Simulation summary

Calculations on a Ga atom (bonded to 4 O; 3.24 Å from the defect) at interstitial H (charge -1; as a hydroxyl; nearest metals Ga at 2.3 Å, Ga at 2.6 Å, Ga at 2.7 Å, Zn at 3.0 Å and Ga at 3.2 Å) in amorphous Ga-Zn mixed oxide with a molar Ga-to-Zn ratio of 5:1 with r²SCAN (remark: not checked against measurements; a learned potential made the glass; metals trap two of the electrons; includes a lasting rearrangement of the glass; without the cell's charged background, about 0.2 eV higher per unit of positive charge; with the core hole its sign may differ) yield an initial-state chemical shift of the Ga 1s binding energy from its mean in the defect-free film of 0.51 eV and an initial-state Ga 1s core-level binding energy shift relative to the same atom in the defect-free structure of -0.01 eV.